DFT results

AlB2-type yttrium disilicide (in the YGa2 lattice) was studied in DFT (LDA), where its density of states within about 0.2 eV of the Fermi level equals 0.587 states/eV per atom and its mean Fermi velocity equals 7.021 10⁵ m/s.